First-principles data

Crystal; Space group; Case; Functional; Enthalpy of solution of Zn substituting for V [eV]; Solution energy of Zn on the V site at saturation [eV]; Misfit volume of substitutional zinc on the vanadium sublattice [Å³]; Zn–vacancy binding energy for Zn on the V site [eV]
V2C; P-3m1; dilute Zn solute; DFT-r2SCAN; 2.22; 2.27; 1.7; 1.41